Simulation summary

| compound | system | theory | remark | W 4f7/2 core-level binding energy (CLBE, Fermi-level reference, aligned to one measured peak) [eV] | W 4f7/2 binding energy shift relative to the substrate peak [eV] |
|---|---|---|---|---|---|
| bare W(110) slab | W atom (bonded to 6 C, and to W of the surface) of intact adsorbed W(CO)6, at a coverage of 0.88/nm² | PBEsol ΔSCF on r2SCAN+rVV10 geometries | its lab check passed, but had no case like this; partly dissociated, with a bond stretched by over 18%; at best metastable, as a reacted form is lower; less sure for a transition metal in a compound | 31.45 | 0.06 |